{"compound": "reaction Mo(CH2CHCH2)Cp(CO)2* + H* → MoCp(CO)2* + CH3CHCH2* on Mo(321)", "method": "RPBE//rev-vdW-DF2", "remark": "this method puts whole depositions too far uphill", "ΔE of reaction with adsorbates at infinite separation [eV]": -0.87}
{"compound": "methylated amorphous SiO2 (a model of SiOCH), with 2.8 Si-CH3 and 1.4 OH per nm²", "system": "reaction Mo(CO)6 → Mo(CO)5* + CO, 1.45 nm² cell", "method": "optB88-vdW//r²SCAN+rVV10", "remark": "not checked against measurements; one patch of a glass that a learned potential made; the slab may have a lower form", "reaction energy to the adsorbed products, relative to the separated reactants [eV]": 0.29, "ΔE_rxn (separated reactants → separated products) [eV]": 0.50, "E_des of the gaseous product [eV]": 0.22}